Compound	Case	Theory	Remark	Result
bare amorphous InGaZnO4	surface Zn atom (bonded to 5 O; 3.0 Å below the adsorbate-free surface's top heavy atom) beside reacted AlEt3 (split into C4H10Al (on O) and C2H5 (on Ga)), coverage 0.86 per nm²	r2SCAN on r2SCAN+rVV10 geometries	one small patch, and a learned potential made the glass; other products may be lower	Bader charge of Zn (ground state) 1.33 e; Bader charge of Zn (with the core hole, counting its charge) 1.91 e
ZnO(10-10) (wurtzite, clean surface)	surface Zn atom (bonded to 3 O, and to Cl of the adsorbate; level with the adsorbate-free surface's top heavy atom; one of 3 alike) beside the adsorbed product of the step MoO2Cl* → MoO2* + Cl* (earlier: MoO2Cl2 dissociates at its bond to Cl), coverage 0.75 per nm²	r2SCAN on r2SCAN+rVV10 geometries	the product may have lower forms	Bader charge of Zn (ground state) 1.27 e; Bader charge of Zn (with the core hole, counting its charge) 1.83 e; range of the initial-state Zn 2p3/2 shifts over the like atoms (highest less lowest) 0.27 eV